DFT results

Crystal  Symmetry  Method  ε1 at 633 nm  Im(ε) at 633 nm
orthorhombic Fe3 Ni2 Pd1  Cmmm  DFT-r2SCAN  -8.1  29
cubic Ge1 Pt1 Sn1  F-43m  DFT-r2SCAN  1.3  19